Q: What does DFT (r2SCAN) give for WMo4Si3 (space group I4/mcm) (+2.25% shear strain between [100] and [001])?
A: The theoretical VBM–CBM gap is 0.00 eV.

Task: estimate the DFT (LDA) result for CoIn₃ (space group P4₂/mnm) (+0.8% biaxial strain in the (100) plane).
Answer: theoretical VBM–CBM gap 0.00 eV

Q: What does hybrid DFT (HSE06) give for Mg₃Rh₄Ti (space group P4/mmm) (+3.6% uniaxial strain along [001])?
A: The theoretical VBM–CBM gap is 0.00 eV.

Task: estimate the HISS result for NbMnAl (space group P63/mmc) (spins alternating (11-20) planes).
Answer: theoretical VBM–CBM gap 0.00 eV

Q: What does hybrid DFT (HSE06) give for Pb₃S₄Sn (space group C2/c)?
A: The theoretical VBM–CBM gap is 0.54 eV.

Q: What does SCAN0 give for NiAs-type MgTe (space group P6₃/mmc) (-1% uniaxial strain along [1-100])?
A: The theoretical VBM–CBM gap is 2.48 eV.
In the lab, unstrained MgTe (phase not stated) shows a band gap of 3.6 eV.

Task: estimate the HISS result for BFe₃ (space group Pnma) (-1% biaxial strain in the (010) plane).
Answer: theoretical VBM–CBM gap 0.00 eV

Task: estimate the DFT (r2SCAN) result for Al₄AsGa₂Sb₅ (space group Cm).
Answer: theoretical VBM–CBM gap 0.83 eV

Q: What does DFT (r2SCAN) give for CuMgRuTa (space group F-43m)?
A: The theoretical VBM–CBM gap is 0.00 eV.

Q: What does hybrid DFT (HSE06) give for AlMo₅Ti (space group Fmm2) (at 1.5 GPa)?
A: The theoretical VBM–CBM gap is 0.00 eV.

Q: What does GW (G₀W₀@LDA) give for ordered WSSe₀.₅Te₀.₅ (space group P3m1) (-3% biaxial strain in the (0001) plane)?
A: The theoretical VBM–CBM gap is 1.32 eV.

Q: What does r²SCAN+D3(BJ) give for Ta2Te3 (space group C2/m) (+1% biaxial strain in the (001) plane)?
A: The theoretical VBM–CBM gap is 0.00 eV.

Q: What does DD-PBE0 give for FMgPSr (space group P4/nmm)?
A: The theoretical VBM–CBM gap is 2.74 eV.

Q: What does HSE06+D3(BJ) give for Br₃H (space group P2₁/m)?
A: The theoretical VBM–CBM gap is 2.05 eV.

Task: estimate the DFT (r2SCAN) result for AuCuI₆Tl₂ (space group I4/mmm) (remark: doubtful: two programs disagree under PBEsol).
Answer: theoretical VBM–CBM gap 0.44 eV

Task: estimate the DFT-PBEsol result for ordered Ta₀.₅Nb₀.₅N (space group P-3m1) (on the lattice of TaMoN2).
Answer: theoretical VBM–CBM gap 0.00 eV

Q: What does hybrid DFT (HSE06) give for Ge₃NiPt₂Ti₂Zr (space group P1) (P1 order with 50% unlike pairs)?
A: The theoretical VBM–CBM gap is 1.11 eV.

Q: What does M05 give for BiCu₂LaO₂Se₂ (space group Cmm2)?
A: The theoretical VBM–CBM gap is 2.69 eV.

Task: estimate the DFT (r2SCAN) result for InMgNiRh (space group F-43m).
Answer: theoretical VBM–CBM gap 0.00 eV

Q: What does DD-RSH-CAM give for C₄H₁₂Br₆O₄Ta₂ (space group P-1) (-4.5% biaxial strain in the (001) plane)?
A: The theoretical VBM–CBM gap is 4.92 eV.

Q: What does r²SCAN+D3(BJ) give for γ-InSe (+2% uniaxial strain along [1-100])?
A: The theoretical VBM–CBM gap is 0.67 eV.
Experimentally, unstrained InSe (rhombohedral, R3m) has a band gap of 1.32 eV (indirect).

Q: What does SCAN give for Pt₆YZr (space group P4/mmm)?
A: The theoretical VBM–CBM gap is 0.00 eV.

Q: What does SCAN give for AgF₃Hg (space group Pm-3m)?
A: The theoretical VBM–CBM gap is 0.00 eV.

Q: What does rVV10 give for C₄H₆N₂Se₃ (space group P2₁/c) (on the lattice of C4H6N2S3)?
A: The theoretical VBM–CBM gap is 2.01 eV.